Simulation summary

crystal  space group  system  theory  remark  result
alpha-Al2O3  R-3c  Fe on Al's site, net spin 4 μB at charge -1 and 3 μB at charge -2  HISS  such values missed their lab check  vertical photoionization energy (electron release from charge -2) 2.47 eV; vertical emission energy if radiative (hole capture at charge -2) 6.98 eV; vertical photoionization energy (hole release from charge -1) 9.41 eV
the reaction SiF2I* → SiF2* + I* on Si-terminated C49-TiSi2(021) (axes a < c < b)  -  -  harmonic transition-state theory on r2SCAN+rVV10//rev-vdW-DF2  the same calculation in rev-vdW-DF2 missed its lab check on barriers; a pose with a barely broken bond is lower; the surface itself rearranges; an earlier saddle may be higher  log10 of the forward rate constant in s⁻¹ (200 °C) 11.7; log10 of the forward rate constant in s⁻¹ (300 °C) 11.8; log10 of the forward rate constant in s⁻¹ (400 °C) 11.9
electron-impact ion-pair formation from gas-phase WClBr4 giving WClBr3⁺ and Br⁻  -  -  PBE0-D3(BJ)//ωB97X-D3(BJ)  not checked against measurements  thermochemical threshold energy at 0 K 6.70 eV
HfO2 (amorphous, 6.7 surface OH per nm²)  -  N atom (bonded to 2 C and Hf) of intact adsorbed HfCp(NMe2)3, surface coverage 0.84 nm⁻²  HSE06 ΔSCF on r2SCAN+rVV10 geometries  not checked against measurements; one small patch, and a learned potential made the glass; at best metastable, as a reacted form is lower; a bond of the surface opens  core-level N 1s binding-energy shift (relative to N bonded to 2 C and Hf in gaseous HfCp(NMe2)3) -0.68 eV
α-quartz silica  P3221  Bi-on-Si substitution (Bi_Si)  r2SCAN with HSE06 band edges  a charge may not be stable; a further charge may be stable; this method missed its lab check  lowest stable charge -3 e
rutile (titanium dioxide)  -  Cu-on-Ti substitution (Cu_Ti), charge +2, spin 5/2, about C1 symmetry, nucleus: Cu with 6 O at 1.95 to 1.97 Å, part of the defect and with the most spin  PBEsol on HSE06 geometries  a lower, rearranged state exists; not a gapped ground state in this method  net spin on the atom (in its Voronoi cell) 0.951 electrons
SiI2 on the mixed cobalt/silicon-terminated CoSi2 (110) surface  -  -  rev-vdW-DF2  this method missed its lab check; an adsorbate has partly split  adsorption energy (negative if bound) -2.68 eV; formation energy (against HI(g), SiH4(g) and H2(g)) -2.76 eV
C2H4 adsorbed on bare AlN(10-10)  -  coverage 1.08 per nm², intact  r2SCAN+rVV10  -  deformation energy of the surface 0.73 eV; deformation energy of the adsorbate 2.43 eV; interaction energy of the deformed adsorbate and surface -4.86 eV; nonlocal dispersion term of the adsorption energy -0.21 eV; zero-point energy change on adsorption 0.10 eV; highest harmonic wavenumber of the adsorbate 3082 cm-1